Calculated properties

We ran DFT (PBE) on orthorhombic Mo$_{2}$ZrHfN$_{4}$ (Pmm2) (Pmm2 ordered phase, 62% dissimilar pairs) (remark: doubtful: it includes the strain energy of another functional's geometry) and found that its total energy with respect to the Pmm2 configuration with 46% unlike-atom pairs is -154.5 meV per atom.